Within G0W0@ωB97X-D3(BJ)//ωB97X-D3(BJ), gaseous GeMe3(OPh) (name: trimethyl(phenoxy)germane) (remark: not checked against measurements) is found to have a binding energy of occupied level 20 (counted from the highest, with levels of like energy grouped) of 22.3 eV, a binding energy of occupied level 21 (counted from the highest, with levels of like energy grouped) of 23.0 eV, a binding energy of occupied level 22 (counted from the highest, with levels of like energy grouped) of 23.3 eV, a binding energy of occupied level 23 (counted from the highest, with levels of like energy grouped) of 26.0 eV and a binding energy of occupied level 24 (counted from the highest, with levels of like energy grouped) of 30.7 eV.
gaseous InMe2(dmae) (name: (2-dimethylaminoethoxo)dimethylindium) was studied in G0W0@ωB97X-D3(BJ)//ωB97X-D3(BJ) (remark: not checked against measurements), where its binding energy of occupied level 20 (counted from the highest, with levels of like energy grouped) equals 23.8 eV, its binding energy of occupied level 21 (counted from the highest, with levels of like energy grouped) equals 23.9 eV, its binding energy of occupied level 22 (counted from the highest, with levels of like energy grouped) equals 28.8 eV and its binding energy of occupied level 23 (counted from the highest, with levels of like energy grouped) equals 29.6 eV.